{"formula": "MnCoAl4O8", "sg": "F-43m, No. 216", "xc": "r2SCAN", "remark": "not the ground state", "density ρ [g cm⁻³]": 4.300, "mean nearest-neighbour distance [Å]": 1.926, "unit-cell parameter a [Å]": 8.145, "mean bond length between the Mn site and its 4 nearest neighbours [Å]": 1.991}
{"formula": "NbTiCSi", "sg": "R3m, No. 160", "xc": "r2SCAN", "density ρ [g cm⁻³]": 5.520, "mean nearest-neighbour distance [Å]": 2.286, "unit-cell parameter a [Å]": 3.078, "lattice parameter c [Å]": 19.89, "mean bond length between the Nb site and its 3 nearest neighbours [Å]": 2.192}
{"formula": "LiAuSe", "sg": "Cmcm, No. 63", "xc": "HSE06", "density ρ [g cm⁻³]": 6.223, "mean nearest-neighbour distance [Å]": 2.479, "unit-cell parameter a [Å]": 4.774, "lattice parameter b [Å]": 10.83, "lattice parameter c [Å]": 5.840, "mean bond length between the Li site and its 13 nearest neighbours [Å]": 3.388}
{"formula": "CuInBr4", "sg": "I-4, No. 82", "xc": "HSE06", "density ρ [g cm⁻³]": 3.923, "mean nearest-neighbour distance [Å]": 2.488, "unit-cell parameter a [Å]": 6.164, "lattice parameter c [Å]": 11.10, "mean bond length between the In site and its 4 nearest neighbours [Å]": 2.533}